First-principles data

| Formula | Space group | Case | Theory | Remark | Result |
|---|---|---|---|---|---|
| amorphous-state HfF₄ | - | reaction Hf(Me2amd)* + F* + H(Me2amd)(g) → Hf(Me2amd)2* + HF(g) (Me2amd = N,N'-dimethylacetamidinate) at a top Hf atom (originally bonded to 6 F), lateral cell area of 1.39 nm² | r2SCAN+rVV10 | not checked against measurements; a state may be metastable; one site of one small amorphous model | energy change on ligand uptake 0.63 eV |
| diamond(100)-(2×1), with one H on each dimer atom, after replacing 1.0 H per nm² by Br | - | reaction H(surface) + 1/2 Br2(g) → Br(surface) + 1/2 H2(g), lateral cell area of 1.01 nm² | RPBE//r2SCAN+rVV10 | r2SCAN+rVV10 missed its lab check on metals | mean energy change of the reaction on going from zero to this coverage 0.44 eV |
| monoclinic HfO2 | P21/c | Ca on Hf's site next to W on Hf's site, charge -1, spin 1/2, about C1 symmetry, nucleus: O with 1 W at 1.91 Å, 1 Hf at 2.03 Å and 1 Ca at 2.22 Å, 1.91 Å from the atom with the most spin | HSE06 | - | ¹⁷O A-tensor eigenvalue of smallest magnitude 5.93 MHz; ¹⁷O HFC principal value Aii (second largest in magnitude) 6.94 MHz; ¹⁷O principal hyperfine coupling constant (largest in magnitude) -7.16 MHz; core contribution to the ¹⁷O Fermi contact term 1.10 MHz |
| wurtzite-type GaN with strontium substituted on 8.33% and tin on 8.33% of the cation sites | - | stress-free, Ga₄₀Sr₄Sn₄N₄₈ SQS supercell, one configuration | r2SCAN | the same calculation in r2SCAN+rVV10 missed its lab check | basal-plane high-frequency permittivity ε∞,11, 3 ∥ c 5.84; electronic contribution-only relative permittivity ε∞,33, 3 ∥ c 6.00 |
| orthorhombic Hf0.5Zr0.5O2(100) on amorphous SiO2 | - | Hf atom (bonded to 5 O at 1.98 to 2.34 Å and 1 H at 1.99 Å; bonded to the added H; 1.3 Å into the orthorhombic Hf0.5Zr0.5O2 from the interface) at an O vacancy with added 2 H (charge -2; 0.1 Å into the amorphous SiO2 from the interface) in a stack | HSE06 ΔSCF | atoms' shifts narrowly missed their lab check; one small model of the interface; the alloy is an ordered stand-in; the frozen core made Hf's shifts 21% too large in test molecules | Hf 4f CLS referenced to the mean line inside the orthorhombic Hf₀.₅Zr₀.₅O₂ without the defect -1.32 eV |
| oxidation of the Cd–Se bond in the CdSe cluster model Cd(OH)(H₂O)₂-SeH by Br₂ in aqueous solution | - | stepwise oxidative pathway, 1 M etchant, 3 added explicit waters | ωB97M-V/C-PCM//B3LYP-D4 | this method missed its lab check; no saddle was found, so a constrained structure stands in for it; includes the metal's uptake of water; the metal may hold too few waters | Gibbs free energy of the first transition state (Se-Br bond formation) relative to the separated reactants at 25 °C -4.1 kJ mol⁻¹; G_rel of the 3rd TS (Se-Br bond-forming step, T = 25 °C, zero at separated reactants) -87.9 kJ mol⁻¹ |
| gas-phase ion-pair formation e⁻ + Mg(NH2)(NHtBu) → Mg(NHtBu)⁺ (rearranged) + NH2⁻ + e⁻ | - | - | B2GP-PLYP-D3(BJ)//ωB97X-D3(BJ) | not checked against measurements | thermochemical onset at 0 K 9.54 eV |
| Ti–O bond cleavage in Ti(OH)₃-OTi(OH)₃ (TiO₂ cluster model) by HO₂⁻ in aqueous solution with the anion's O–O bond left intact | - | 3 added explicit waters, c(etchant) = 1 mol/L, via initial addition of the new group to the metal | ωB97M-V/C-PCM//B3LYP-D4 | this method missed its lab check; includes the metal's uptake of water; the metal may hold too few waters; forms with a further bridge, which can be much lower, were left out | Gibbs free energy of the first transition state (Ti-O bond formation) relative to the separated reactants at 25 °C -49.7 kJ mol⁻¹; G(first intermediate) − G(separated reactants) at 25 °C (intermediate with the bond intact and a new non-water group on the metal) -54.7 kJ mol⁻¹; Gibbs free energy of the second transition state (H transfer) relative to the separated reactants at 25 °C -45.0 kJ mol⁻¹ |